solution-phase oxidation by HO$_{2}$⁻ of the Si–Si linkage in SiH(OH)$_{2}$–SiH$_{3}$ (a cluster mimicking silicon, with water as solvent), extra explicit H2O: 3, etchant: 1 mol/L, reaction type: multistep oxidation
functional: LC-ωPBE-D3(BJ)/SMD//B3LYP-D4
remark: this method missed its lab check
Gibbs energy of the reactant complex relative to the separated reactants (25 °C): -12.5 kJ/mol
Gibbs energy of the first transition state relative to the separated reactants (Si-O forms, 25 °C): 20.5 kJ/mol
Gibbs energy of the intermediate relative to the separated reactants (adduct, 25 °C): 4.1 kJ/mol
Gibbs energy of the second transition state relative to the separated reactants (Si-O forms, Si-Si breaks, O-O breaks and H transfer, 25 °C): 38.6 kJ/mol
Gibbs energy of the product complex relative to the separated reactants (25 °C): -543.4 kJ/mol

Si-O bond breaking by NH$_{3}$(aq) in SiO$_{2}$ modeled as a Si(OSiH$_{3}$)(OH)$_{2}$-OSiH$_{3}$ cluster, with 3 extra explicit water molecules and 1 M etchant, via an associative route
functional: LC-ωPBE-D3(BJ)/SMD//B3LYP-D4
remark: this method missed its lab check
Gibbs energy of the reactant complex relative to the separated reactants (25 °C): 11.9 kJ/mol
Gibbs energy of the first transition state relative to the separated reactants (Si-N forms, 25 °C): 59.3 kJ/mol
Gibbs energy of the first intermediate relative to the separated reactants (adduct, 25 °C): 43.5 kJ/mol
Gibbs energy of the second transition state relative to the separated reactants (Si-O forms, 25 °C): 86.8 kJ/mol
Gibbs energy of the second intermediate relative to the separated reactants (adduct, 25 °C): 81.8 kJ/mol
Gibbs energy of the third transition state relative to the separated reactants (3 H transfers, 25 °C): 116.9 kJ/mol

Si–C bond cleavage in the SiC or SiCO cluster model Si(CH$_{2}$SiH$_{3}$)(OH)$_{2}$-CH$_{2}$SiH$_{3}$ by F⁻ in aqueous solution, with 3 extra explicit water molecules and 1 M etchant, via an associative route
functional: ωB97M-V/SMD//B3LYP-D4
remark: this method missed its lab check
Gibbs energy of the reactant complex relative to the separated reactants (25 °C): 19.8 kJ/mol
Gibbs energy of the first transition state relative to the separated reactants (Si-F forms, 25 °C): 49.5 kJ/mol
Gibbs energy of the intermediate relative to the separated reactants (adduct, 25 °C): 48.8 kJ/mol
Gibbs energy of the second transition state relative to the separated reactants (Si-C breaks and H transfer, 25 °C): 141.9 kJ/mol
Gibbs energy of the product complex relative to the separated reactants (25 °C): -52.8 kJ/mol

aqueous Si(NH$_{2}$)$_{3}$-NHBH$_{2}$ + HF + H$_{3}$O⁺ reaction (Si–N cleavage, SiBN cluster model), associative reaction path, 1 M etchant as a preformed complex, 3 added explicit waters
functional: ωB97M-V/C-PCM//B3LYP-D4
remark: this method missed its lab check
Gibbs energy of the reactant complex relative to the separated reactants (25 °C): -29.2 kJ/mol
Gibbs energy of the first transition state relative to the separated reactants (Si-O forms, 25 °C): -27.0 kJ/mol
Gibbs energy of the first intermediate relative to the separated reactants (adduct, 25 °C): -39.0 kJ/mol
Gibbs energy of the second intermediate relative to the separated reactants (adduct, 25 °C): -98.8 kJ/mol
Gibbs energy of the third transition state relative to the separated reactants (2 H transfers, 25 °C): -71.9 kJ/mol
Gibbs energy of the third intermediate relative to the separated reactants (adduct, 25 °C): -98.4 kJ/mol

Al-O bond scission by aqueous HF$_{2}$⁻ in Al(OH)$_{2}$(H$_{2}$O)-OSi(OH)$_{3}$ (a model cluster for Al silicate), extra explicit waters: 3, etchant: 1 M, path: new group binds to the metal first
functional: ωB97M-V/C-PCM//B3LYP-D4
remark: this method missed its lab check; includes the metal's uptake of water; the metal may hold too few waters; forms with a further bridge, which can be much lower, were left out
Gibbs energy of the reactant complex relative to the separated reactants (25 °C): -9.9 kJ/mol
Gibbs energy of the first transition state relative to the separated reactants (Al-F forms and H transfer, 25 °C): 0.9 kJ/mol
Gibbs energy of the first intermediate relative to the separated reactants (with the bond whole and a new group other than water on the metal, 25 °C): -55.8 kJ/mol
Gibbs energy of the second transition state relative to the separated reactants (Al-F forms, 25 °C): -31.1 kJ/mol
Gibbs energy of the second intermediate relative to the separated reactants (with the bond whole and a new group other than water on the metal, 25 °C): -96.3 kJ/mol
Gibbs energy of the third transition state relative to the separated reactants (3 H transfers, 25 °C): -29.6 kJ/mol

aqueous-phase scission of the germanium–silicon bond in Ge(GeH$_{3}$)(SiH$_{3}$)(OH)-SiH$_{3}$ (a molecular model for SiGe) by the HF$_{2}$⁻ ion, adduct-free direct pathway, 1 M etchant, 3 added explicit waters
functional: PBE0-D3(BJ)/SMD//B3LYP-D4
remark: this method missed its lab check
Gibbs energy of the reactant complex relative to the separated reactants (25 °C): 19.0 kJ/mol
Gibbs energy of the intermediate relative to the separated reactants (with the bond broken and a new group on the center, 25 °C): 137.8 kJ/mol
Gibbs energy of the second transition state relative to the separated reactants (3 H transfers, 25 °C): 141.2 kJ/mol
Gibbs energy of the product complex relative to the separated reactants (25 °C): 17.1 kJ/mol

wet-chemical oxidation of the Ge-Ge bond in a GeH(GeH$_{3}$)(OH)-GeH$_{3}$ cluster representing germanium by aqueous HO$_{2}$⁻, 3 extra explicit waters, c(etchant) = 1 mol/L, oxidation in one step
functional: r2SCAN-D4/SMD//B3LYP-D4
remark: this method missed its lab check
Gibbs energy of the reactant complex relative to the separated reactants (25 °C): 5.9 kJ/mol
Gibbs energy of the transition state relative to the separated reactants (2 Ge-O bonds form, Ge-Ge breaks, O-O breaks and H transfer, 25 °C): 40.8 kJ/mol
Gibbs energy of the product complex relative to the separated reactants (25 °C): -348.5 kJ/mol

the aqueous oxidation of the Ge-Si bond of Ge(OSiH3)(SiH3)2-SiH3 (a cluster model of SiGe under its native oxide) by peracetic acid, 3 further explicit waters, etchant at 1 mol/L, multistep oxidation
functional: ωB97M-V/C-PCM//B3LYP-D4
remark: this method missed its lab check
Gibbs energy of the reactant complex relative to the separated reactants (25 °C): 27.0 kJ/mol
Gibbs energy of the first transition state relative to the separated reactants (Si-O forms and H transfer, 25 °C): 90.7 kJ/mol
Gibbs energy of the intermediate relative to the separated reactants (with the bond whole, 25 °C): 77.3 kJ/mol
Gibbs energy of the second transition state relative to the separated reactants (Ge-O forms, Ge-Si breaks, O-O breaks and H transfer, 25 °C): 90.5 kJ/mol
Gibbs energy of the product complex relative to the separated reactants (25 °C): -434.8 kJ/mol

aqueous cleavage of the In-O bond of In(OH)2(H2O)-OSn(OH)3 (a cluster model of an oxide of In, Ga, Zn or Sn, such as IGZO or ITO) by water, neat H₂O, hydrolytic route, 3 added explicit H₂O
functional: ωB97M-V/C-PCM//B3LYP-D4
remark: this method missed its lab check; includes the metal's uptake of water; the metal may hold too few waters; forms with a further bridge, which can be much lower, were left out
Gibbs energy of the reactant complex relative to the separated reactants (25 °C): -93.7 kJ/mol
Gibbs energy of the transition state relative to the separated reactants (In-O breaks, 25 °C): -50.6 kJ/mol
Gibbs energy of the product complex relative to the separated reactants (25 °C): -45.3 kJ/mol

aqueous cleavage of the Si-Br bond of Si(SiH3)3-Br (a cluster model of silicon after a halogen's etch) by water (helped by NH4⁺), with 3 extra explicit water molecules and 1 M etchant, via an associative route
functional: LC-ωPBE-D3(BJ)/SMD//B3LYP-D4
remark: this method missed its lab check
Gibbs energy of the reactant complex relative to the separated reactants (25 °C): 31.0 kJ/mol
Gibbs energy of the first transition state relative to the separated reactants (Si-O forms, 25 °C): 37.7 kJ/mol
Gibbs energy of the intermediate relative to the separated reactants (adduct, 25 °C): 23.0 kJ/mol
Gibbs energy of the second transition state relative to the separated reactants (Si-Br breaks and H transfer, 25 °C): 23.0 kJ/mol
Gibbs energy of the product complex relative to the separated reactants (25 °C): 11.1 kJ/mol

the aqueous cleavage of the Si-Si bond of Si(SiH3)F2-SiH3 (a cluster model of silicon) by water (helped by ethylenediamine), 3 further explicit waters, etchant at 1 mol/L, associative path
functional: PBE0-D3(BJ)/SMD//B3LYP-D4
remark: this method missed its lab check
Gibbs energy of the reactant complex relative to the separated reactants (25 °C): 24.5 kJ/mol
Gibbs energy of the first transition state relative to the separated reactants (Si-O forms and H transfer, 25 °C): 25.0 kJ/mol
Gibbs energy of the first intermediate relative to the separated reactants (adduct, 25 °C): -30.8 kJ/mol
Gibbs energy of the second intermediate relative to the separated reactants (adduct, 25 °C): -11.8 kJ/mol
Gibbs energy of the third transition state relative to the separated reactants (Si-Si breaks, 25 °C): 3.2 kJ/mol
Gibbs energy of the third intermediate relative to the separated reactants (with the bond broken and a new group on the center, 25 °C): -14.2 kJ/mol

oxidation by aqueous Br$_{2}$ of the Si–Si bond in silicon modeled as a Si(SiH$_{3}$)$_{2}$(OH)–SiH$_{3}$ cluster, 3 extra explicit waters, c(etchant) = 1 mol/L, oxidation in one step
functional: ωB97M-V/SMD//B3LYP-D4
remark: this method missed its lab check; a structure keeps a stray imaginary mode
Gibbs energy of the reactant complex relative to the separated reactants (25 °C): 23.0 kJ/mol

the aqueous cleavage of the Si-F bond of SiH3-F by water (helped by HF), 3 further explicit waters, etchant at 1 mol/L, associative path
functional: DLPNO-CCSD(T)/CBS//B3LYP-D4 plus ωB97M-V/SMD solvation
remark: this method missed its lab check
Gibbs energy of the reactant complex relative to the separated reactants (25 °C): 30.5 kJ/mol
Gibbs energy of the intermediate relative to the separated reactants (adduct, 25 °C): 27.8 kJ/mol
Gibbs energy of the second transition state relative to the separated reactants (Si-F breaks and 5 H transfers, 25 °C): 75.3 kJ/mol
Gibbs energy of the product complex relative to the separated reactants (25 °C): 57.7 kJ/mol

HCl-induced Ge-H cleavage in GeH(GeH$_{3}$)$_{2}$-H (Ge cluster model, aqueous), direct mechanism with no adduct intermediate, 3 additional explicit waters, preformed etchant complex at 1 mol/L
functional: ωB97M-V/SMD//B3LYP-D4
remark: this method missed its lab check
Gibbs energy of the reactant complex relative to the separated reactants (25 °C): 28.9 kJ/mol
Gibbs energy of the transition state relative to the separated reactants (Ge-Cl forms, Ge-H breaks and 2 H transfers, 25 °C): 115.9 kJ/mol
Gibbs energy of the product complex relative to the separated reactants (25 °C): -8.5 kJ/mol

cleavage of the Si–Si bond in the Si cluster model Si(OH)$_{3}$-SiH$_{3}$ by HF in water, 1 further explicit water, etchant at 1 mol/L, associative path
functional: ωB97M-V/SMD//B3LYP-D4
remark: this method missed its lab check
Gibbs energy of the reactant complex relative to the separated reactants (25 °C): 19.3 kJ/mol
Gibbs energy of the first transition state relative to the separated reactants (Si-F forms and 2 H transfers, 25 °C): 75.5 kJ/mol
Gibbs energy of the intermediate relative to the separated reactants (adduct, 25 °C): 15.0 kJ/mol
Gibbs energy of the second transition state relative to the separated reactants (Si-Si breaks and H transfer, 25 °C): 95.3 kJ/mol
Gibbs energy of the product complex relative to the separated reactants (25 °C): -117.2 kJ/mol

cleavage of the Sn–O bond by aqueous F⁻ in the Sn(OH)$_{3}$-OSn(OH)$_{3}$ cluster model of SnO$_{2}$, 1 further explicit water, etchant at 1 mol/L, a path on which the metal first binds the new group
functional: ωB97M-V/C-PCM//B3LYP-D4
remark: this method missed its lab check; includes the metal's uptake of water; the metal may hold too few waters; with so few waters the separated reactants lie too high, so the etchant seems too reactive; forms with a further bridge, which can be much lower, were left out
Gibbs energy of the reactant complex relative to the separated reactants (25 °C): -69.2 kJ/mol
Gibbs energy of the first intermediate relative to the separated reactants (with the bond whole and a new group other than water on the metal, 25 °C): -114.6 kJ/mol
Gibbs energy of the second transition state relative to the separated reactants (H transfer, 25 °C): -65.4 kJ/mol
Gibbs energy of the second intermediate relative to the separated reactants (with the bond whole and a new group other than water on the metal, 25 °C): -136.4 kJ/mol
Gibbs energy of the third transition state relative to the separated reactants (Sn-O breaks, 25 °C): -60.9 kJ/mol
Gibbs energy of the product complex relative to the separated reactants (25 °C): -63.8 kJ/mol

Si-Si bond cleavage in Si(SiH$_{3}$)$_{2}$(OH)-SiH$_{3}$ (a cluster model of silicon) by F⁻ in aqueous solution, with 4 extra explicit water molecules and 1 M etchant, via an associative route
functional: PBE0-D3(BJ)/SMD//B3LYP-D4
remark: this method missed its lab check
Gibbs energy of the reactant complex relative to the separated reactants (25 °C): 14.1 kJ/mol
Gibbs energy of the first transition state relative to the separated reactants (Si-F forms, 25 °C): 53.4 kJ/mol
Gibbs energy of the intermediate relative to the separated reactants (adduct, 25 °C): 33.9 kJ/mol
Gibbs energy of the second transition state relative to the separated reactants (Si-Si breaks and H transfer, 25 °C): 73.9 kJ/mol
Gibbs energy of the product complex relative to the separated reactants (25 °C): -41.7 kJ/mol

In-As bond breaking by HCl(aq) in InAs modeled as an In(OH)$_{2}$(H$_{2}$O)-AsH$_{2}$ cluster, 3 additional explicit water molecules, 1 M preassociated etchant, incoming ligand binds to the metal first
functional: LC-ωPBE-D3(BJ)/SMD//B3LYP-D4
remark: this method missed its lab check; includes the metal's uptake of water; the metal may hold too few waters
Gibbs energy of the reactant complex relative to the separated reactants (25 °C): -50.0 kJ/mol
Gibbs energy of the first transition state relative to the separated reactants (In-Cl forms, 25 °C): -30.4 kJ/mol
Gibbs energy of the first intermediate relative to the separated reactants (with the bond whole and a new group other than water on the metal, 25 °C): -76.0 kJ/mol
Gibbs energy of the second transition state relative to the separated reactants (H transfer, 25 °C): 10.3 kJ/mol
Gibbs energy of the second intermediate relative to the separated reactants (with the bond whole and a new group other than water on the metal, 25 °C): -36.3 kJ/mol
Gibbs energy of the third transition state relative to the separated reactants (In-As breaks, 25 °C): -19.2 kJ/mol

reaction in water of the H$_{2}$PO$_{4}$⁻ anion with the silicon nitride model compound Si(NHSiH$_{3}$)$_{3}$-NH$_{2}$ to break the Si–N bond, with 3 extra explicit water molecules and 1 M etchant, via an associative route
functional: ωB97M-V/C-PCM//B3LYP-D4
remark: this method missed its lab check
Gibbs energy of the reactant complex relative to the separated reactants (25 °C): 25.8 kJ/mol
Gibbs energy of the first transition state relative to the separated reactants (Si-O forms, 25 °C): 43.6 kJ/mol
Gibbs energy of the intermediate relative to the separated reactants (adduct, 25 °C): 2.7 kJ/mol
Gibbs energy of the second transition state relative to the separated reactants (Si-N breaks, 25 °C): -1.1 kJ/mol
Gibbs energy of the product complex relative to the separated reactants (25 °C): -43.9 kJ/mol

reaction in water of the H$_{2}$F$_{3}$⁻ anion with the silicon nitride model compound Si(NHSiH$_{3}$)$_{3}$-NH$_{2}$ to break the Si–N bond, with 3 extra explicit water molecules and 1 M etchant, via an associative route
functional: ωB97M-V/C-PCM//B3LYP-D4
remark: this method missed its lab check
Gibbs energy of the reactant complex relative to the separated reactants (25 °C): 16.5 kJ/mol
Gibbs energy of the first transition state relative to the separated reactants (Si-F forms, 25 °C): 35.8 kJ/mol
Gibbs energy of the intermediate relative to the separated reactants (adduct, 25 °C): -29.2 kJ/mol
Gibbs energy of the second transition state relative to the separated reactants (Si-N breaks and H transfer, 25 °C): -11.7 kJ/mol
Gibbs energy of the product complex relative to the separated reactants (25 °C): -65.9 kJ/mol

SiH$_{2}$(GeH$_{3}$)-GeH$_{3}$ + H$_{2}$SO$_{5}$ reaction in water (Si–Ge bond oxidation, cluster model of SiGe), concerted oxidation pathway, 3 extra explicit waters, 1 mol L⁻¹ pre-associated etchant
functional: PBE0-D3(BJ)/SMD//B3LYP-D4
remark: this method missed its lab check
Gibbs energy of the reactant complex relative to the separated reactants (25 °C): 30.9 kJ/mol
Gibbs energy of the transition state relative to the separated reactants (Si-O forms, Ge-O forms, Si-Ge breaks, O-O breaks and 2 H transfers, 25 °C): 114.3 kJ/mol
Gibbs energy of the product complex relative to the separated reactants (25 °C): -404.4 kJ/mol

Si-Si bond scission by OH⁻(aq) across the SiH-Si dimer of the H-passivated Si9 cage cut from Si(100) to model silicon, with 3 extra explicit water molecules and 1 M etchant, via an associative route
functional: LC-ωPBE-D3(BJ)/SMD//B3LYP-D4
remark: this method missed its lab check
Gibbs energy of the reactant complex relative to the separated reactants (25 °C): 31.8 kJ/mol
Gibbs energy of the first transition state relative to the separated reactants (Si-O forms, 25 °C): 56.5 kJ/mol
Gibbs energy of the first intermediate relative to the separated reactants (adduct, 25 °C): 46.4 kJ/mol
Gibbs energy of the second transition state relative to the separated reactants (Si-Si breaks, 25 °C): 62.4 kJ/mol
Gibbs energy of the second intermediate relative to the separated reactants (with the bond broken and a new group on the center, 25 °C): 28.2 kJ/mol
Gibbs energy of the third transition state relative to the separated reactants (H transfer, 25 °C): 33.6 kJ/mol

the aqueous cleavage of the Ti-N bond of Ti(OH)3-NHTi(OH)3 (a cluster model of the oxidised surface of a nitride of Ti) by HF, 3 further explicit waters, etchant at 1 mol/L, a path on which the metal first binds the new group
functional: PBE0-D3(BJ)/SMD//B3LYP-D4
remark: this method missed its lab check; includes the metal's uptake of water; the metal may hold too few waters; forms with a further bridge, which can be much lower, were left out
Gibbs energy of the reactant complex relative to the separated reactants (25 °C): -25.7 kJ/mol
Gibbs energy of the first transition state relative to the separated reactants (Ti-F forms, 25 °C): -11.9 kJ/mol
Gibbs energy of the intermediate relative to the separated reactants (with the bond whole and a new group other than water on the metal, 25 °C): -45.8 kJ/mol
Gibbs energy of the second transition state relative to the separated reactants (Ti-N breaks, 25 °C): -29.8 kJ/mol
Gibbs energy of the product complex relative to the separated reactants (25 °C): -103.0 kJ/mol

aqueous oxidation of the Si-Si bond of SiH2(OH)-Si(SiH3)(GeH3)2 (a cluster model of SiGe) by HO2⁻, extra explicit H2O: 3, etchant: 1 mol/L, reaction type: multistep oxidation
functional: ωB97M-V/C-PCM//B3LYP-D4
remark: this method missed its lab check
Gibbs energy of the reactant complex relative to the separated reactants (25 °C): -8.7 kJ/mol
Gibbs energy of the first transition state relative to the separated reactants (Si-O forms, 25 °C): 16.4 kJ/mol
Gibbs energy of the intermediate relative to the separated reactants (adduct, 25 °C): -7.9 kJ/mol
Gibbs energy of the second transition state relative to the separated reactants (Si-O forms, Si-Si breaks, O-O breaks and H transfer, 25 °C): 10.5 kJ/mol
Gibbs energy of the product complex relative to the separated reactants (25 °C): -516.9 kJ/mol

the aqueous cleavage of the Si-Ge bond of Si(OSiH3)(GeH3)2-GeH3 (a cluster model of SiGe under its native oxide) by OH⁻, 3 further explicit waters, etchant at 1 mol/L, associative path
functional: r2SCAN-D4/SMD//B3LYP-D4
remark: this method missed its lab check
Gibbs energy of the reactant complex relative to the separated reactants (25 °C): 34.0 kJ/mol
Gibbs energy of the first intermediate relative to the separated reactants (adduct, 25 °C): 4.9 kJ/mol
Gibbs energy of the second transition state relative to the separated reactants (Si-Ge breaks, 25 °C): 10.1 kJ/mol
Gibbs energy of the second intermediate relative to the separated reactants (with the bond broken and a new group on the center, 25 °C): -11.1 kJ/mol
Gibbs energy of the third transition state relative to the separated reactants (H transfer, 25 °C): -13.6 kJ/mol
Gibbs energy of the product complex relative to the separated reactants (25 °C): -89.3 kJ/mol

HF/HCl-induced Si–O scission in SiF$_{3}$-OSi(OH)$_{3}$ (a cluster mimicking SiO$_{2}$) in aqueous medium, associative reaction path, 1 M etchant as a preformed complex, 3 added explicit waters
functional: PBE0-D3(BJ)/SMD//B3LYP-D4
remark: this method missed its lab check
Gibbs energy of the reactant complex relative to the separated reactants (25 °C): 9.4 kJ/mol
Gibbs energy of the first transition state relative to the separated reactants (Si-F forms and H transfer, 25 °C): 28.4 kJ/mol
Gibbs energy of the first intermediate relative to the separated reactants (adduct, 25 °C): 10.5 kJ/mol
Gibbs energy of the second transition state relative to the separated reactants (Si-O forms and H transfer, 25 °C): 37.7 kJ/mol
Gibbs energy of the second intermediate relative to the separated reactants (adduct, 25 °C): 36.9 kJ/mol
Gibbs energy of the third intermediate relative to the separated reactants (adduct, 25 °C): 27.3 kJ/mol

Si(NHSiH$_{3}$)$_{2}$(NH$_{2}$)-NHSiH$_{3}$ + HF reaction in water (Si–N bond breaking, silicon nitride cluster model), with 3 extra explicit water molecules and 1 M etchant, via an associative route
functional: ωB97M-V/SMD//B3LYP-D4
remark: this method missed its lab check
Gibbs energy of the reactant complex relative to the separated reactants (25 °C): 0.8 kJ/mol
Gibbs energy of the first transition state relative to the separated reactants (Si-F forms, 25 °C): 17.9 kJ/mol
Gibbs energy of the first intermediate relative to the separated reactants (adduct, 25 °C): -44.0 kJ/mol
Gibbs energy of the second transition state relative to the separated reactants (2 H transfers, 25 °C): 26.9 kJ/mol
Gibbs energy of the second intermediate relative to the separated reactants (adduct, 25 °C): -11.5 kJ/mol
Gibbs energy of the third transition state relative to the separated reactants (Si-N breaks, 25 °C): -4.6 kJ/mol

the aqueous cleavage of the Si-O bond of Si(CH3)(OH)2-OSi(OH)3 (a cluster model of a low-k organosilicate) by acid hydrolysis with H3O⁺, 3 further explicit waters, etchant at 1 mol/L, associative path
functional: PBE0-D3(BJ)/SMD//B3LYP-D4
remark: this method missed its lab check; probably too high, as the hydronium must stay beside the bond
Gibbs energy of the reactant complex relative to the separated reactants (25 °C): 18.0 kJ/mol
Gibbs energy of the first transition state relative to the separated reactants (Si-O forms and H transfer, 25 °C): 90.4 kJ/mol
Gibbs energy of the intermediate relative to the separated reactants (adduct, 25 °C): 91.2 kJ/mol
Gibbs energy of the second transition state relative to the separated reactants (Si-O breaks and H transfer, 25 °C): 100.1 kJ/mol
Gibbs energy of the product complex relative to the separated reactants (25 °C): 40.8 kJ/mol

aqueous-phase F⁻ attack that cleaves the Si–N bond of the SiN_x model cluster SiF$_{3}$-N(SiH$_{3}$)$_{2}$, with 3 extra explicit water molecules and 1 M etchant, via an associative route
functional: r2SCAN-D4/SMD//B3LYP-D4
remark: this method missed its lab check
Gibbs energy of the reactant complex relative to the separated reactants (25 °C): 35.6 kJ/mol
Gibbs energy of the first intermediate relative to the separated reactants (adduct, 25 °C): -30.3 kJ/mol
Gibbs energy of the second transition state relative to the separated reactants (Si-O forms, 25 °C): -9.5 kJ/mol
Gibbs energy of the second intermediate relative to the separated reactants (adduct, 25 °C): -19.3 kJ/mol
Gibbs energy of the third transition state relative to the separated reactants (3 H transfers, 25 °C): 12.1 kJ/mol
Gibbs energy of the third intermediate relative to the separated reactants (adduct, 25 °C): -34.2 kJ/mol

the aqueous cleavage of the Si-H bond of Si(SiH3)3-H (a cluster model of silicon) by HF2⁻ with NH4⁺, 3 further explicit waters, etchant at 1 mol/L, its parts already together, associative path
functional: r2SCAN-D4/SMD//B3LYP-D4
remark: this method missed its lab check
Gibbs energy of the reactant complex relative to the separated reactants (25 °C): 27.7 kJ/mol
Gibbs energy of the first transition state relative to the separated reactants (Si-F forms, 25 °C): 82.9 kJ/mol
Gibbs energy of the intermediate relative to the separated reactants (adduct, 25 °C): 73.5 kJ/mol
Gibbs energy of the second transition state relative to the separated reactants (Si-H breaks and H transfer, 25 °C): 80.5 kJ/mol
Gibbs energy of the product complex relative to the separated reactants (25 °C): -24.5 kJ/mol

Ge-H bond cleavage in Ge(SiH$_{3}$)F$_{2}$-H (SiGe cluster model) by aqueous HF$_{2}$⁻, with 3 extra explicit water molecules and 1 M etchant, via an associative route
functional: r2SCAN-D4/SMD//B3LYP-D4
remark: this method missed its lab check
Gibbs energy of the reactant complex relative to the separated reactants (25 °C): 11.8 kJ/mol
Gibbs energy of the first intermediate relative to the separated reactants (adduct, 25 °C): 2.1 kJ/mol
Gibbs energy of the second intermediate relative to the separated reactants (adduct, 25 °C): 45.3 kJ/mol
Gibbs energy of the third transition state relative to the separated reactants (Ge-H breaks and H transfer, 25 °C): 72.0 kJ/mol
Gibbs energy of the product complex relative to the separated reactants (25 °C): -32.9 kJ/mol

Si–Si scission by aqueous HF/H$_{3}$O⁺ in Si(OH)$_{3}$-SiH$_{3}$ (Si cluster model), associative reaction path, 1 M etchant as a preformed complex, 3 added explicit waters
functional: DLPNO-CCSD(T)/CBS//B3LYP-D4 plus ωB97M-V/SMD solvation
remark: this method missed its lab check
Gibbs energy of the reactant complex relative to the separated reactants (25 °C): 27.7 kJ/mol
Gibbs energy of the first transition state relative to the separated reactants (Si-F forms and H transfer, 25 °C): 65.7 kJ/mol
Gibbs energy of the intermediate relative to the separated reactants (adduct, 25 °C): 61.6 kJ/mol
Gibbs energy of the second transition state relative to the separated reactants (Si-Si breaks and 2 H transfers, 25 °C): 103.2 kJ/mol
Gibbs energy of the product complex relative to the separated reactants (25 °C): -112.9 kJ/mol